{"compound": "GaP", "system": "Zn_Ga-Si_Ga pair, charge 0, Cs symmetry, local vibrational mode: the highest of 3, mainly a stretch of P-Si", "method": "HSE06 at r²SCAN's lattice", "harmonic wavenumber (64-site cell, one k-point) [cm-1]": 474}
{"compound": "C on Si's site with added F near the interface of nitrided SiO2 on the polar faces of 4H-SiC", "system": "interface 1 of nitrided SiO2 on Si-face 4H-SiC (0001), 5.8 Å into the 4H-SiC", "method": "HSE06", "remark": "one site in one model; not checked against measurements", "passivation reaction energy (negative if exothermic) exchanging atoms with F2 molecules (Fermi level at mid-gap of 4H-SiC) [eV]": 0.95, "passivation reaction energy (negative if exothermic) from HF, releasing 1/2 H2 (Fermi level at mid-gap of 4H-SiC) [eV]": 3.85}
{"compound": "TaBr* → Ta* + Br* on Si-terminated TaSi2(10-12) with 15.7 Si/nm² preadsorbed", "system": "A = 1.53 nm²", "method": "rev-vdW-DF2", "remark": "the layer has a lower arrangement that the search missed; the barrier may be too high, as the path starts above the reactants' lowest state; the surface itself rearranges; the layer rearranges into a lower form than its reference; the layer is metastable", "Ta-Br distance in the transition state (breaking bond) [Å]": 3.68, "magnitude of the transition state's imaginary frequency (rigid slab) [cm-1]": 23, "net Bader charge on the adsorbate in the transition state [e]": 0.19, "zero-point correction to the forward barrier [eV]": 0.00}
{"compound": "clean Ta(110) surface after uptake of 3.3 O atoms/nm²", "system": "reaction 1/2 O2(g) → O(surface), cell area 0.92 nm²", "method": "rev-vdW-DF2//r²SCAN+rVV10", "remark": "r2SCAN+rVV10 missed its lab check", "mean reaction energy (from zero up to this coverage) [eV]": -5.12, "mean reaction energy (from 1.1 per nm² up to this coverage) [eV]": -5.16}